{"formula": "Zr4CN3", "sg": "R-3m, rhombohedral", "case": "magnesium dissolved at low concentration", "xc": "r2SCAN meta-GGA", "enthalpy of solution of Mg substituting for Zr [eV]": -1.00, "Zr-site substitutional solution enthalpy of Mg at solute saturation [eV]": 0.12, "volume change per Mg atom substituting for Zr [Å3]": -2.9}